Formula & System & Functional & Remark & ¹⁷O NMR quadrupolar coupling parameter C_Q [MHz] \\
\hline
am-InGaZnO$_4$ & O atom (bonded to 1 In and 2 Zn at 1.92 to 2.04 Å), pristine, quenched model 7 & HSE06 on r²SCAN geometries & such values missed their lab check; a learned potential made the glass & 5.97 \\